Calculated properties

Q: What does HSE06 give for Be3HgZn3Se7 (R3m) (on the lattice of Be3HgZn3S7)?
A: The calculated E_gap is 2.02 eV.

Q: What does HSE06 give for Ge5SSe2Te2 (R-3m, no. 166) (at 1 GPa)?
A: The calculated E_gap is 0.23 eV.

Task: estimate the HSE12s result for Hf5Ti3W6 (Pm, no. 6).
Answer: calculated E_gap 0.00 eV

Q: What does HSE06 give for Rb2NaBi (P63/mmc, no. 194)?
A: The calculated E_gap is 0.32 eV.

Task: estimate the HSE06+D3(BJ) result for Nb2Sn3S10 (C2/m, no. 12) (+4.5% shear strain between [010] and [100]) (remark: doubtful: the cells may differ in a second way, such as a distortion that only some of them made, so their differences needn't come from the stated change).
Answer: calculated E_gap 0.80 eV

Q: What does HSE06 give for BaCu2O2 (I41/amd)?
A: The calculated E_gap is 2.68 eV.

Q: What does PBEsol0 give for Pb2Zn2Se3Te (P3m1, no. 156)?
A: The calculated E_gap is 1.52 eV.

Q: What does HSE06 give for CsInI3 (R-3, no. 148) (-1.5% biaxial strain in the (0001) plane)?
A: The calculated E_gap is 0.00 eV.